the intermediate in the aqueous cleavage of the Si-Br bond of Si(SiH3)3-Br (a cluster model of silicon after a halogen's etch) by HF, 6 further explicit waters, etchant at 1 mol/L, associative path; at this point: adduct by ωB97M-V/SMD//B3LYP-D4 => Wiberg bond index of the Si–Br bond to the leaving group 0.26, IAO charge on the central Si atom 0.42 e, IAO partial charge of the leaving bromine atom -0.69 e, Wiberg bond index of the newly formed Si–F bond 0.44